Compound	Case	Functional	Remark	Areal density of contacts from the film's O to the electrode's Pt [per nm²]	Shortest length of contacts from the film's O to the electrode's Pt [Å]	Mean length of contacts from the film's O to the electrode's Pt [Å]
short-circuited Pt/o-Hf₀.₅Zr₀.₅O₂/Pt heterostructure (polar Pca2_1 phase, all layers (111)-oriented)	6 cation planes thick, ordered alloy, fcc Pt strained to fit the film, abrupt single-domain model, polarization counted from cubic fluorite, with W in place of all the outermost cations and 1 O added for each outermost cation at its top interface, polarized toward the top interface, at the interface that the polarization points toward	r2SCAN+rVV10	not checked against measurements; an electrode reconstructed; the film became distorted at an interface; the film reconstructed here	8.8	2.01	2.13